Calculated properties

1. Al₂InSc₃N₆ (Pm), substitutional Pb on the Sc site (site 2 of 3), 1 in 12: HSE06 calculated maximum gap around the Fermi energy 1.113 eV, calculated energy separation between the highest filled and lowest empty states 0.655 eV, net spin magnetisation per cell 1 μB, largest atomic spin magnetic moment 0.197 μB
2. ZnSnPb₄Te₆ (P1), neutral Pb vacancy defect (site 3 of 4), 36-atom cell: HSE06 calculated maximum gap around the Fermi energy 0.957 eV, calculated energy separation between the highest filled and lowest empty states 0.000 eV
3. RbAg3Te2 (P-3m1), neutral Ag vacancy, 36-atom cell: r2SCAN (remark: doubtful) calculated maximum gap around the Fermi energy 1.197 eV
4. BSF (P21/m): HSE06+D3 calculated maximum gap around the Fermi energy 4.128 eV, calculated energy separation between the highest filled and lowest empty states 4.128 eV